Computed values

| Compound | System | Method | Remark | Initial-state ΔBE(Hf 4f) vs. defect-free crystal (single atom at r = 2.6 Å from defect center) [eV] | Initial-state ΔBE(Hf 4f) vs. defect-free crystal (single atom at r = 2.9 Å from defect center) [eV] | Initial-state ΔBE(Hf 4f) vs. defect-free crystal (single atom at r = 3.4 Å from defect center) [eV] | Initial-state ΔBE(Hf 4f) vs. defect-free crystal (single atom at r = 4.5 Å from defect center) [eV] |
|---|---|---|---|---|---|---|---|
| monoclinic hafnia | nearest-neighbor S<sub>O</sub>–Y<sub>Hf</sub> pair, defect charge +3, O site with CN = 3, host d(O–Hf) = 2.04–2.14 Å | r²SCAN | such values missed their lab check, which had only other elements | 0.63 | 0.68 | 0.82 | 0.84 |